First-principles data

Na2YRu4P4 [I4/mmm] | r2SCAN | G: 58 GPa | Young modulus: 145 GPa
SrNdCu4 [C2/m] | r2SCAN | ΔH_f: -0.11 eV/atom